Computed values

With r²SCAN+rVV10, we obtain for C14H20FNOS [P21] an average Bader charge of C of 0.06 e, an average Bader charge of H of 0.04 e, an average Bader charge of O of -1.34 e, an average Bader charge of N of -1.23 e, an average Bader charge of S of 1.69 e and an average Bader charge of F of -0.70 e.
Calculations on HT-TiPtGe with DFT-r2SCAN yield an average Bader charge of Ti of 1.46 e, an average Bader charge of Pt of -1.19 e and an average Bader charge of Ge of -0.27 e.
With DFT-r2SCAN, we obtain for orthorhombic Y3Mg2Ag3 [Immm, #71] an average Bader charge of Y of 1.51 e, an average Bader charge of Mg of 0.50 e and an average Bader charge of Ag of -1.84 e.
With DFT-r2SCAN, we obtain for orthorhombic Sc6PtGa2 [Immm, #71] an average Bader charge of Sc of 1.20 e, an average Bader charge of Pt of -3.23 e and an average Bader charge of Ga of -1.97 e.
Calculations on orthorhombic ordered Hf0.25Ti0.75N [Cmmm, #65] with DFT-r2SCAN yield an average Bader charge of Hf of 2.13 e, an average Bader charge of Ti of 1.81 e and an average Bader charge of N of -1.89 e.
Calculations on cubic RhGaGe [F-43m, #216] with DFT-r2SCAN yield an average Bader charge of Rh of -0.88 e, an average Bader charge of Ga of 0.60 e and an average Bader charge of Ge of 0.28 e.
With r²SCAN+rVV10, we obtain for cubic sodium selenoantimonate [I-43m, #217] an average Bader charge of Na of 0.87 e, an average Bader charge of Sb of 1.16 e and an average Bader charge of Se of -0.94 e.
With r²SCAN+rVV10, we obtain for triclinic C15H13N3O5 [P-1, #2] an average Bader charge of C of 0.23 e, an average Bader charge of H of 0.19 e, an average Bader charge of O of -0.94 e and an average Bader charge of N of -0.44 e.